Calculated properties

tetragonal Ni2 Pt1 Si1 in No. 119 | DFT-LDA (remark: doubtful: it includes the strain energy of another functional's geometry) | formation energy: -0.5 eV per atom
orthorhombic Al3 Au5 in No. 65 | SCAN+rVV10 (remark: doubtful: it includes the strain energy of another functional's geometry) | formation energy: -0.4 eV per atom
Au3In4Sn in P4mm | DFT (PBEsol) | formation energy: -0.1 eV per atom
CNAS (Ca3Al3Si2NbO14) | DFT (PBEsol) | formation energy: -3.1 eV per atom